Li5Nb6O18 [P1] was studied in r2SCAN, where its C11 equals 172 GPa, its C12 equals 70.8 GPa, its C13 equals 75.5 GPa, its C22 equals 178 GPa, its C23 equals 60.4 GPa and its C33 equals 199 GPa.